First-principles data

Task: estimate the DD-r2SCAN result for the complex formed by an interstitial hydrogen atom and a fluorine dopant on an oxygen site in monoclinic hafnia (space group P2_1/c, no. 14) (oxygen site having 3 hafnium neighbours, mean distance 2.08 Å, excess of spin-up over spin-down worth 1 μB at charge -1 and 0 μB at charge -2, charge -2 relaxed to a metastable form) (remark: one charge is never the lowest (negative U); such barriers missed their lab check, and real ones can be far lower).
Answer: classical electron capture barrier at charge -1 from the configuration coordinate diagram 0.07 eV

Task: estimate the DFT-r2SCAN result for S on Si's site next to interstitial Ni in diamond cubic Si (space group Fd-3m) (net spin 0 μB at charge 0 and 1 μB at charge -1, in a metastable form at charge 0) (remark: it has rearranged away from the named sites; such barriers missed their lab check, and real ones can be far lower).
Answer: classical electron capture barrier at charge 0 from the configuration coordinate diagram 0.06 eV, Marcus-theory energy barrier to electron capture, initial charge 0 0.07 eV and E_b (Marcus), hole capture, q = -1 0.64 eV

Task: estimate the DD-r2SCAN result for a zinc dopant on a silicon site in β-silicon nitride (M_tot = 1 μ_B at q = +1, M_tot = 2 μ_B at q = 0) (remark: the spin is unsure; a lower electronic state was found; one vibration describes it poorly; from an extrapolated curve; such barriers missed their lab check, and real ones can be far lower).
Answer: classical barrier to hole trapping by the defect in charge state 0, from configuration-coordinate curves 0.43 eV

Q: What does DFT-r2SCAN give for a tellurium dopant on an oxygen site in β-gallium(III) oxide (space group C2/m, no. 12) (oxygen site having 4 gallium neighbours, mean distance 2.01 Å, excess of spin-up over spin-down worth 0 μB at charge +6 and 1 μB at charge +5, charge +5 relaxed to a metastable form) (remark: it has rearranged away from the named sites; the same atoms are lower as another defect; one charge is never the lowest (negative U); an unsure charge correction; from an extrapolated curve; such barriers missed their lab check, and real ones can be far lower)?
A: The classical electron capture barrier at charge +6 from the configuration coordinate diagram is 0.06 eV and the Marcus-theory energy barrier to electron capture, initial charge +6 is 0.03 eV.

Task: estimate the DFT-r2SCAN result for an interstitial cobalt atom in wurtzite gallium nitride (M_tot = 3 μ_B at q = +2, M_tot = 2 μ_B at q = +1) (remark: such barriers missed their lab check, and real ones can be far lower).
Answer: classical electron capture barrier at charge +2 from the configuration coordinate diagram 0.96 eV, Marcus-theory energy barrier to electron capture, initial charge +2 0.86 eV, classical barrier to hole trapping by the defect in charge state +1, from configuration-coordinate curves 0.00 eV and E_b (Marcus), hole capture, q = +1 0.00 eV

Q: What does HISS give for a sulfur dopant on an oxygen site in quartz (silica) (space group P3_221, no. 154) (M_tot = 1 μ_B at q = +1, M_tot = 0 μ_B at q = 0) (remark: such barriers missed their lab check, and real ones can be far lower)?
A: The classical barrier to hole trapping by the defect in charge state 0, from configuration-coordinate curves is 0.30 eV and the E_b (Marcus), hole capture, q = 0 is 0.25 eV.

Q: What does DFT-HSE06 give for a gold dopant on a gallium site in IGZO (space group P2/m, no. 10) (ordered cation arrangement, net magnetization 0 μB (q = 0), 1 μB (q = -1)) (remark: such barriers missed their lab check, and real ones can be far lower)?
A: The classical electron capture barrier at charge 0 from the configuration coordinate diagram is 0.13 eV, the Marcus-theory energy barrier to electron capture, initial charge 0 is 0.11 eV, the classical barrier to hole trapping by the defect in charge state -1, from configuration-coordinate curves is 0.66 eV and the E_b (Marcus), hole capture, q = -1 is 0.33 eV.

Task: estimate the DFT-r2SCAN result for the carbon self-interstitial in 4H-silicon carbide (space group P6_3mc, no. 186) (M_tot = 0 μ_B at q = +2, M_tot = 1 μ_B at q = +1) (remark: from an extrapolated curve; such barriers missed their lab check, and real ones can be far lower).
Answer: classical electron capture barrier at charge +2 from the configuration coordinate diagram 1.54 eV